Calculated properties

PbSnTe2 (lead tin telluride), (110) surface slab, t_film ≈ 10 Å, surface ∥ parent {100}_cubic | DFT (LDA) | ionization potential (IP): 4.3 eV